Simulation summary

Within PBEsol at r2SCAN's lattice, a hydrogen interstitial neighboring a native oxygen interstitial in bixbyite Y2O3 (defect charge -1, C1 point symmetry) is found to have a d(H···O) from the defect H to the closest acceptor it faces of 1.41 Å and a length of the defect's O-H bond of 1.042 Å.